We ran r2SCAN meta-GGA on Ni3Ge (P63/mmc) and found that its shear modulus is 73 GPa and its Young's modulus E is 197 GPa.
When CrNb8Mo3O32 (P1) is calculated with r2SCAN meta-GGA, the shear modulus is 53 GPa and the Young's modulus E is 140 GPa.
When LiTa5Ru6 (Immm) is calculated with r2SCAN meta-GGA, the shear modulus is 101 GPa and the Young's modulus E is 267 GPa.
When Zn18NiW17N36 (P3m1) is calculated with r2SCAN meta-GGA, the shear modulus is 113 GPa and the Young's modulus E is 299 GPa.
We ran r2SCAN meta-GGA on Nd2Ni5Rh5 (Pmmm) and found that its shear modulus is 79 GPa and its Young's modulus E is 205 GPa.
When TiNb4In (Cmmm) is calculated with DFT (PBEsol), the shear modulus is 58 GPa and the Young's modulus E is 155 GPa.
We ran r2SCAN meta-GGA on MgCu2-type NpNi2 and found that its shear modulus is 51 GPa and its Young's modulus E is 135 GPa.
We ran r2SCAN meta-GGA on Mg3Rh3Sn (R-3m) and found that its shear modulus is 68 GPa and its Young's modulus E is 172 GPa.
We ran r2SCAN meta-GGA on Nb5Pt3 (Cmmm) and found that its shear modulus is 66 GPa and its Young's modulus E is 181 GPa.
We ran r2SCAN meta-GGA on Sc2TiO5 (Cmc21) and found that its shear modulus is 71 GPa and its Young's modulus E is 188 GPa.
We ran r2SCAN+U on sodium iron double tungstate (P2/c) and found that its shear modulus is 50 GPa and its Young's modulus E is 129 GPa.
When Sc5In2Bi2 (Cmce) is calculated with r2SCAN meta-GGA, the shear modulus is 34 GPa and the Young's modulus E is 87 GPa.
We ran r2SCAN meta-GGA on BaPb3Bi (R3m) and found that its shear modulus is 10 GPa and its Young's modulus E is 26 GPa.
We ran r2SCAN+rVV10 on gamma′-trinickel aluminide and found that its shear modulus is 105 GPa and its Young's modulus E is 269 GPa. Measurements on it find a shear modulus of 77 GPa (γ', polycrystalline average) and a Young's modulus of 203.1 GPa (L1_2).
When CuZn2AlS4 (I-42m) is calculated with r2SCAN meta-GGA, the shear modulus is 37 GPa and the Young's modulus E is 96 GPa.
When Sc4Ag3Zn (P4/mmm) is calculated with r2SCAN meta-GGA, the shear modulus is 40 GPa and the Young's modulus E is 103 GPa.
When Y3Ni2Ga9 (Immm) is calculated with r2SCAN meta-GGA, the shear modulus is 63 GPa and the Young's modulus E is 155 GPa.
When Cr2Rh3 (I4/mmm) is calculated with r2SCAN meta-GGA, the shear modulus is 118 GPa and the Young's modulus E is 296 GPa.
When ScV2O6 (Pc) is calculated with r2SCAN+U, the shear modulus is 69 GPa and the Young's modulus E is 175 GPa.
When HfZnAl (Imma) is calculated with r2SCAN meta-GGA, the shear modulus is 93 GPa and the Young's modulus E is 224 GPa.
When Na2Ca2(CO3)3 (Amm2) is calculated with r2SCAN meta-GGA, the shear modulus is 36 GPa and the Young's modulus E is 92 GPa.
We ran r2SCAN meta-GGA on SrRuF6 (P-1) and found that its shear modulus is 26 GPa and its Young's modulus E is 66 GPa.
We ran r2SCAN meta-GGA on Zn2SiO4-III (Pnma) and found that its shear modulus is 38 GPa and its Young's modulus E is 100 GPa.
We ran r2SCAN+D4 on Bi4Se3 (R-3m) and found that its shear modulus is 17 GPa and its Young's modulus E is 44 GPa.